Calculated properties

Compound & Space group & Method & Root-mean-square displacement of Ni along one axis at 298 K by r2SCAN [Å] \\
\hline
NiCu3 & No. 221 & r2SCAN, harmonic & 0.074 \\